First-principles data

1. thulium-doped tetragonal Hf0.5Zr0.5O2 (space group P42/nmc) with Tm on 6.25% of its cation sites and compensating vacancies on 1.56% of its O sites, fully relaxed Hf15Zr15Tm2O63 supercell, one special quasi-random structure: r²SCAN+rVV10 mean Z* of Tm 3.96 e, mean Z* of Hf 5.28 e, mean Z* of Zr 5.39 e, mean Z* of O -2.67 e